First-principles data

Calculations on AFI-type SiO2 at 270 K and 2 bar (20% Xe in Kr, emptied to 0.02 bar) with VASP (PBE-D3) yield a gravimetric working capacity of 0.421 mmol/g and a percentage released of 38.2 %.